Simulation summary

We ran N12 on K2MnI5Cl (#107) and found that its net magnetic moment is 0.33 μB/atom. We ran GGA-PBEsol on Sr5MgSn2O (Cm) and found that its formation energy is -0.98 eV/atom. We ran DFT-LDA on Zr6TeSe5 (#189) (remark: doubtful: it includes the strain energy of another functional's geometry) and found that its energy of mixing from ZrTe and ZrSe in the P63/mmc structure is 24.42 meV/atom. We ran r2SCAN meta-GGA on an aluminum substitutional on zinc (6-fold site) in Ta6Zn7 (#166) (14.3% Al) and found that its lattice constant a is 5.016 Å, its lattice constant c is 27.42 Å, its mean distance from the doped site to its 6 nearest neighbours is 2.554 Å and its change in volume per atom is 0.419 %. When ZrIrGa5 (#123) is calculated with r2SCAN meta-GGA, the density of states within about 0.4 eV of the Fermi level is 0.341 states/eV per atom. When a neutral tellurium-on-sulfur antisite defect (site 2 of 2) in Hf3S2SeTe3 (#8) (27-atom cell, from the pure elements) is calculated with optB88-vdW (remark: doubtful: it includes the strain energy of another functional's geometry), the formation energy is 1.50 eV. We ran r2SCAN meta-GGA on a neutral vacancy on the barium sublattice in BaZn3Ga4 (#123) (32-atom cell) and found that its density of states within about 0.4 eV of the Fermi level is 0.387 states/eV per atom. When the (111) surface of Cu3Si (Pm-3m) (10.4 Å film) is calculated with BEEF-vdW, the work function is 4.98 eV. When a platinum substitutional on silver (site 1 of 3) in Ba2Ag4Zn3Ga (#21) (1 in 12) is calculated with r2SCAN meta-GGA, the substitution energy is -1.19 eV. We ran SCAN+rVV10 on a slab model of the (0001) surface of Rh2In3 (about 11 Å thick, with Cd for the outermost In) and found that its work function is 4.03 eV. We ran GGA-PBEsol on SmRuGe (P4/nmm) and found that its net magnetic moment is 2.00 μB/atom. We ran GGA-PBEsol on the (110) surface plane of Ti5WMn4 (#123) (4.2 Å film) and found that its density of states within about 0.2 eV of the Fermi level is 1.251 states/eV per atom, its spin polarisation near the Fermi level is -10.46 % and its largest spin moment on one atom is 1.397 μB. We ran HISS on a silver substitutional on gold (12-fold site) in MgAu5Bi (#123) (1 in 20) and found that its density of states within about 0.4 eV of the Fermi level is 0.293 states/eV per atom. When the (10-10) surface plane of LaRuZn (#189) (18.0 Å film) is calculated with PET-MAD-S 1.6 (machine-learned potential), the surface energy is 1.12 J/m2. We ran HSE06 hybrid DFT on the (101) surface plane of Ag2HgI4 (#121) (17.0 Å film) and found that its surface energy is 0.07 J/m2. We ran PET-OMAD-S (machine-learned potential) on Sr2Pd (#140) and found that its formation energy is -0.38 eV/atom. We ran HSE06 hybrid DFT on a copper substitutional on zinc (site 6 of 7) in MgZn7Se2Te6 (#8) (1 in 14) and found that its calculated widest gap near the Fermi level is 1.905 eV and its calculated gap between filled and empty levels is 0.000 eV. We ran BEEF-vdW on the (010) surface plane of BaLaCuS3 (#11) (6.1 Å film) (remark: doubtful: it includes the strain energy of another functional's geometry) and found that its surface energy is 0.77 J/m2. When the (010) surface plane of TiNiSi-type MnNiGe (5.4 Å film) is calculated with N12, the work function is 4.24 eV. When Ge2SiC (#160) is calculated with optB86b-vdW, the density of states within about 0.4 eV of the Fermi level is 0.145 states/eV per atom. We ran r2SCAN meta-GGA on a chromium substitutional on tungsten in TiWCo3Al3 (#115) (1 in 4) and found that its density of states within about 0.4 eV of the Fermi level is 0.599 states/eV per atom, its spin polarisation near the Fermi level is -22.32 %, its net spin moment of the cell is 24.73 μB and its largest spin moment on one atom is 2.806 μB. We ran r2SCAN+SOC on the (101) surface plane of body-centered tetragonal Sn (#139) (12.8 Å film) (remark: doubtful) and found that its surface energy is 0.34 J/m2. Experiment gives Sn (I41/amd) a mean surface energy of 0.685 J/m² (solid-vapour, at the melting point). When a zinc substitutional on gallium (site 5 of 6) in Ga6AlSb7 (#1) (1 in 12) is calculated with GGA-PBEsol, the lattice constant a is 4.314 Å, the lattice constant b is 9.677 Å, the lattice constant c is 10.57 Å, the mean distance from the doped site to its 4 nearest neighbours is 2.600 Å and the change in volume per atom is -0.504 %. When InAl3As3Sb (#160) is calculated with GGA-PBEsol, the formation energy is -0.26 eV/atom.